diamond-cubic Ge, Fe interstitial (Fe_i), at the measured lattice, charge +1, spin 3/2, about C3v symmetry, nucleus: Ge with 4 Ge at 2.43 to 2.44 Å, 4.99 Å from the atom with the most spin; HSE06 hybrid DFT (remark: the isotropic part lacks core polarization); ⁷³Ge isotropic HF parameter a: -2.29 MHz; b(⁷³Ge) (hyperfine tensor with A∥ = a + 2b): -0.33 MHz